We ran M06-SX on Cs2CuMnI5Cl (Fmm2, #42) (remark: doubtful: it includes the strain energy of another functional's geometry) and found that its ΔH_mix relative to Cs2CuMnCl6 (I4/mmm) and Cs2CuMnI6 (I4/mmm) is 16.34 meV atom⁻¹.